Calculations on the reaction Ru(cyclo[C(C(CH3)2)CHCHC(CH3)CHCH])(chd)* → Ru(chd)* + cyclo[C(C(CH3)2)CHCHC(CH3)CHCH]* on Ru(10-11) (chd: 1,3-cyclohexadiene) with r2SCAN+rVV10//rev-vdW-DF2 (remark: this method puts whole depositions too far uphill; an adsorbate's ring lies on the surface, and has nearly left its metal) yield an energy of reaction with all species adsorbed separately of -0.37 eV.
Calculations on the etch step (*O)2Si(CH3)2 + HF(g) + NH3(g) → (*O)SiF(CH3)2 + *OH + NH3(g) (HF breaking the Si-O back bond, with NH3 as the proton's relay) on amorphous SiO2 surface bearing 4.1 Si-CH3 groups per square nanometer (Si site with initial bond lengths Si-O 1.64, 1.65 Å and Si-C 1.84, 1.85 Å, breaking the 1.64 Å bond, 1.45 nm² cell) with HSE06-D3(BJ)//r2SCAN+rVV10 with a ωB97M-V cluster correction (remark: not checked against measurements; may include the release of crowding strain; one patch of a glass that a learned potential made; one site of one small amorphous model) yield a ΔE (separated reactants → separated products) of -0.39 eV and a ΔE_rxn from isolated reactants to adsorbed products (before desorption) of -0.99 eV.
Calculations on the reaction Ga(CH3)2* → GaCH3* + CH3* (decomposition of an adsorbed fragment; the group's CH3 moves to a surface Al atom that is three or more bonds from its site, and its Ga atom bonds to a surface N atom that is two bonds from its site) at two bonded surface atoms (Al-H and N-Ga(CH3)2) on otherwise bare AlN(10-10) (periodic surface cell, 1.23 nm²) with RPBE//r2SCAN+rVV10 (remark: not checked against measurements) yield a reaction energy ΔE of 0.02 eV and a reaction energy for forming the product at the most favorable site found of -0.12 eV.
Calculations on the reaction B-O + H2 → B-H + H-O of one molecule with one B-O bond in BSG oxide with a 4:15 B-to-Si atomic ratio (simulation cell Si30B8O72) (site selected for a low-lying product state, B–O distance 1.38 Å, first shell of 3 O for the attacked B and 2 B for the leaving O, B–O–B = 130°) with PBE0-D3(BJ) on r2SCAN+rVV10 geometries (remark: the same calculation in r2SCAN+rVV10 missed its lab check on reaction energies; the glass is a bond-switching model) yield an E(product) − E(empty glass) − E(free molecule) of 0.31 eV.
Calculations on the reaction AlMe2* → AlMe* + Me* (further dissociation; following AlMe3 → AlMe2* + Me*; the grafted Al is bonded to three N and one Si of the surface) on bare β-Si3N4(0001) (1.50 nm² cell) with HSE06-D3(BJ)//r2SCAN+rVV10 (remark: not checked against measurements; a ligand had already left the adsorbed group, unlike in the equation; the starting fragment isn't quite the equation's) yield a ΔE of 0.39 eV and a reaction energy (to the product, at the best site found) of -1.33 eV.
With r2SCAN+rVV10//rev-vdW-DF2, we obtain for the reaction Ti(CH3CH(CH3)O)* + H* → Ti* + CH3CH(CH3)OH* on Si/Ti-terminated Ti5Si3(0001) (remark: this method puts whole depositions too far uphill; run without spin, with rev-vdW-DF2's change with spin added; the program warned about an electronic state) an energy of reaction with all species adsorbed separately of 2.64 eV.
With rev-vdW-DF2, we obtain for the reaction AlH3(N(CH3)3)* → AlH2(N(CH3)3)* + H* on Al/Cu-terminated θ-CuAl2(101) (remark: this method puts whole depositions too far uphill; a bond is so stretched that an adsorbate may be little more than its pieces) an energy of reaction with all species adsorbed separately of -0.29 eV.
With optB88-vdW//rev-vdW-DF2, we obtain for the reaction CH3OH* → CH3O* + H* on Mo(110) precovered with 1.1 PhMe per nm² (1.75 nm² cell) (remark: not checked against measurements) an energy of reaction with all species adsorbed separately of -1.61 eV.
With rev-vdW-DF2, we obtain for the reaction Ni(tmeda)Cl* + Al(CH3)2Cl2* → Ni(tmeda)(CH3)Cl* + Al(CH3)Cl2* on Al-terminated Ni2Al3(10-11) (tmeda: tetramethylethylenediamine) (remark: this method puts whole depositions too far uphill; a bond is so stretched that an adsorbate may be little more than its pieces) an energy of reaction with all species adsorbed separately of 0.06 eV.
Calculations on the loss of one H atom from adsorbed CCHCH2CHCCHCH2CO to the Pt(111) surface, leaving CCHCH2CHCCHCHCO* and H* with r2SCAN+rVV10//rev-vdW-DF2 (remark: not checked against measurements) yield an energy of reaction with all species adsorbed separately of -0.28 eV.
With RPBE//rev-vdW-DF2, we obtain for the surface reaction Rh(CH2CHCH2)2(ads) + O(ads) → Rh(CH2CHCH2)(ads) + CH2CH(CH2)O(ads) on Rh(100) (remark: this method puts whole depositions too far uphill) an energy of reaction with all species adsorbed separately of 0.45 eV.
Calculations on the reaction Ni(acac)2* → Ni(acac)* + acac* on Ni/Si-terminated NiSi(010) (axes b < a < c) (acac: acetylacetonate) with optB88-vdW//rev-vdW-DF2 (remark: this method puts whole depositions too far uphill) yield an energy of reaction with all species adsorbed separately of -1.31 eV.